Computed values

compound & symmetry & system & theory & result \\
\hline
Sn2Mg2Sr & I4/mmm & +1.2% uniaxial deformation along [110] & HSE & lowest optical phonon at the zone centre (negative if imaginary) 34.61 cm⁻¹ \\
ordered HgSn0.5Ge0.5Sb2 & I-4 & - & SevenNet-0 (machine-learned potential) & lowest optical phonon at the zone centre (negative if imaginary) 26.09 cm⁻¹ \\
NiSiO3 & R-3 & on the lattice of NiGeO3 & HSE & lowest optical phonon at the zone centre (negative if imaginary) 157.9 cm⁻¹ \\
InZrHf & P4/nmm & -2.4% (110) biaxial strain & GGA-PBEsol & lowest optical phonon at the zone centre (negative if imaginary) 69.34 cm⁻¹ \\
MgCd2HgSe4 & Amm2 & - & PET-OMat-S+D3(BJ) (machine-learned potential) & lowest optical phonon at the zone centre (negative if imaginary) 19.67 cm⁻¹; mean lattice thermal conductivity at 300 K 1.472 W/(m K); mean lattice thermal conductivity at 300 K with a single isotope of each element 1.485 W/(m K) \\
TiNb2Ru2N5 & P3m1 & - & PET-OMAD-S (machine-learned potential) & lowest optical phonon at the zone centre (negative if imaginary) -170.5 cm⁻¹ \\
AuK4RbSb2 & R-3m & - & PBEsol+D3 & lowest optical phonon at the zone centre (negative if imaginary) 36.28 cm⁻¹ \\
Ti5Rh4Ru & P4/mmm & - & r²SCAN & lowest optical phonon at the zone centre (negative if imaginary) 59.33 cm⁻¹ \\